Crystal; Space group; Case; Method; Remark; Result
cubic-phase TaN (100) surface, bare before adsorption, with 7.8 × 10¹⁴ Cl atoms/cm² adsorbed; -; reaction HCl(g) → Cl(surface) + 1/2 H2(g), A = 0.77 nm² per surface cell; rev-vdW-DF2//r2SCAN+rVV10; "not checked against measurements; r2SCAN+rVV10's magnetism here may be an artefact; the starting surface has a lower form"; mean reaction energy (from zero up to this coverage) -1.68 eV
an extra Ir atom in amorphous Al2O3; -; mean over cells' lowest sites; PBEsol on r2SCAN geometries; "not checked against measurements; a learned potential made the glass"; "transition level above valence band (+3/+2) 0.89 eV; transition level above valence band (+2/+1) 1.08 eV; transition level above valence band (+1/-1) 2.18 eV"
low-density amorphous InGaZnO4 (4.75 g/cm³); -; "Zn atom (bonded to 3 O; 3.50 Å from the defect) at an O vacancy (charge 0; the missing O was bonded to 1 In and 2 Ga; nearest metals Ga at 1.5 Å, In at 1.9 Å, Ga at 2.7 Å, Zn at 3.2 Å and Zn at 3.3 Å)"; HSE06 on r2SCAN geometries; "such values missed their lab check; a learned potential made the glass"; quadrupole coupling C_Q of ⁶⁷Zn 53.9 MHz
amorphous SiO2 film surface with an areal OH density of 4.1/nm²; -; "reaction C6H15OSi* + H* → C6H16OSi at a full inhibitor layer of (tert-butyl)(dimethylamino)dimethylsilane (bound by SiMe2(tBu)(NMe2) + H* → SiC6H15* + C2H7N; 2.1 per nm²), slab cell with a surface area of 1.45 nm²"; transition-state theory on HSE06-D3(BJ)//r2SCAN+rVV10; "r2SCAN+rVV10 missed its lab check on layers' densities and losses; one patch of a glass that a learned potential made; the products lie above the transition state; the slab has a lower form"; "Arrhenius activation energy of the forward reaction (250 °C) 1.37 eV; log10 of the rate constant of the forward reaction in s⁻¹ (250 °C) -0.3"
amorphous HfO2 with 6.7 OH per nm²; -; "reaction Hf(NMe2)4 → HfC8H24N4(H)* (in which the surface's O-H bond parts, with what it took from the surface in brackets; Hf(NMe2)4 = tetrakis(dimethylamido)hafnium) at a full inhibitor layer of trimethoxy(phenyl)silane (bound by SiPh(OMe)3 + H* → SiC8H11O2* + CH4O; 2.5 per nm²), 1.19 nm² cell"; r2SCAN+rVV10; "not checked against measurements; a product has no bond to the surface, and might desorb; a surface atom is drawn up, over an unknown barrier; one patch of a glass that a learned potential made"; reaction energy (from the separated reactants to the adsorbed products) 0.66 eV
wurtzite aluminium nitride; P63mc, hexagonal; C_N, charge 0, spin 1/2, about Cs symmetry, nucleus: Al with 3 N at 1.87 to 1.92 Å and 1 C at 1.95 Å, 1.95 Å from the atom with the most spin, mean of 2 alike; r2SCAN on HSE06 geometries; the isotropic part lacks core polarization; "isotropic ²⁷Al hyperfine coupling a -8.68 MHz; axial ²⁷Al hyperfine coupling b (A∥ = a + 2b) 5.21 MHz"
amorphous oxide with a metal composition of In:Ga:Zn = 1:3:6; -; "In atom (neighbours O at 2.03, 2.05, 2.09 and 2.17 Å; nearest metal Zn at 3.01 Å; 3.83 Å from the defect) at an O vacancy (charge +1; the missing O was bonded to 1 In, 1 Ga and 1 Zn; nearest metals In at 2.1 Å, Ga at 2.2 Å, Zn at 2.4 Å, Zn at 3.2 Å and Ga at 3.2 Å)"; HSE06 on r2SCAN geometries; "not checked against measurements; a learned potential made the glass; it may ionize in a larger cell; this method's Ga and In couplings were 30 to 70% too small in two measured radicals; the isotropic part lacks core polarization; this form is never the stable one in HSE06"; "isotropic ¹¹⁵In hyperfine coupling 175 MHz; principal ¹¹⁵In hyperfine value (smallest in size) 173 MHz; principal ¹¹⁵In hyperfine value (middle in size) 173 MHz; principal ¹¹⁵In hyperfine value (largest in size) 180 MHz"
copper (110) surface, bare before adsorption, with 8.4 × 10¹⁴ I atoms/cm² adsorbed; -; removal of one surface atom as CuI2(g), A = 0.72 nm² per surface cell; rev-vdW-DF2//r2SCAN+rVV10; "not checked against measurements; a rebuilt layer, which a real surface needn't reach; an upper bound"; removal energy (at the easiest site found, with any ligands taken from the surface) 1.61 eV
CoSb2; Pnnm; r2SCAN structure, axes c < a < b; r2SCAN + Boltzmann transport with a constant mean free path; not checked against measurements; "transverse orbital magnetoresistance Δρ/ρ (averaged over three axes, with field times mean free path at 100 T nm) 0.67 %; transverse orbital magnetoresistance Δρ/ρ (averaged over three axes, with field times mean free path at 1000 T nm) 24 %; longitudinal orbital magnetoresistance Δρ/ρ (averaged over three axes, with field times mean free path at 100 T nm) 0.20 %; longitudinal orbital magnetoresistance Δρ/ρ (averaged over three axes, with field times mean free path at 1000 T nm) 11 %"
an N dangling bond (backed by three Ga) near the interface of Si3N4 on the polar faces of Al0.25Ga0.75N; -; 0.9 Å into the Al0.25Ga0.75N from interface 2, the N face, (000-1), of Al0.25Ga0.75N against Si3N4, total charge 0, reaction: N-H + H′2 → N-H′ + HH′; r2SCAN+rVV10; "one path at one site in one model; an end point may not be fully relaxed; more than one step, with one saddle converged; not checked against measurements"; forward barrier 0.86 eV
alpha-PdCl2(110); -; reaction Pd* + 2 Cl* + 2 CO(g) → Pd vacancy + PdCl2(CO)2(g) at a top Pd atom (originally bonded to 4 Cl), A = 1.55 nm² per surface cell; RPBE//r2SCAN+rVV10; not checked against measurements; overall reaction energy per atom removed -0.27 eV
dicobalt hexacarbonyl tert-butylacetylene adsorbed on Si(111), with one H on each top Si atom; -; coverage 0.87 per nm², intact; r2SCAN+rVV10; -; shortest nonbonded distance from adsorbate H to surface Si 2.99 Å